Calculated properties

Formula; Case; Functional; Remark; Quadrupolar coupling constant χ of oxygen-17 [MHz]; net spin within the atom's Voronoi cell [electrons]
beta-gallium oxide; substitutional Fe impurity at the Ga site (Fe_{Ga}), charge +1, spin 2, on the Ga site with 6 O at a mean 2.00 Å, about C1 symmetry, nucleus: O with 1 Fe at 1.84 Å and 2 Ga at 1.90 to 2.06 Å, 1.84 Å from the atom with the most spin; r²SCAN on HSE06 geometries; the ground state is unsure; 5.38; 0.087
low quartz (silica); N-H pair (N_{O}–Hᵢ), charge +1, spin 1/2, about C1 symmetry, nucleus: O with 2 Si at 1.58 to 1.62 Å, 2.77 Å from the atom with the most spin; r²SCAN on HSE06 geometries; -; -5.21; 0.026